Computed values

ordered In1.5Al0.5O3 in R3, No. 146 was studied in DFT (PBEsol), where its calculated widest gap near the Fermi level equals 1.720 eV and its calculated gap between filled and empty levels equals 1.720 eV.
ordered In0.5GaAl0.5O3 in R3, No. 146 was studied in PBE+D3(BJ), where its calculated widest gap near the Fermi level equals 2.747 eV and its calculated gap between filled and empty levels equals 2.747 eV.
Within DFT (PBEsol), a neutral interstitial F atom (F_i) in Ga2InN3 in P-3m1, No. 164 (24-atom cell) is found to have a calculated widest gap near the Fermi level of 1.035 eV and a calculated gap between filled and empty levels of 0.000 eV.
MoSeTe in P-6m2 was studied in HSE03, where its calculated widest gap near the Fermi level equals 0.609 eV and its calculated gap between filled and empty levels equals 0.609 eV.